Task: estimate the r²SCAN result for Y2ZrBe4S [R-3m].
Answer: net moment 0.00 μB/atom